r2SCAN run on Ga4Se3S [P3m1] finished: E_f = -0.71 eV/atom
r2SCAN run on Os3W2V3 [R-3m] finished: net magnetic moment μ = 0.25 Bohr magnetons per atom